Computed values

gaseous HfCp2H2, name: bis(cyclopentadienyl)dihydridohafnium by ωB97X-D3(BJ) → vibrational zero-point energy 4.993 eV
gaseous Fe(NO)⁺, triplet, cation of: nitrosyliron by ωB97X-D3(BJ) → vibrational zero-point energy 0.183 eV
gaseous FeOCl⁻, quintet, anion of: chlorooxoiron by ωB97X-D3(BJ) → vibrational zero-point energy 0.089 eV
gaseous InOF⁺, doublet, cation of: fluorooxoindium by ωB97X-D3(BJ) → vibrational zero-point energy 0.105 eV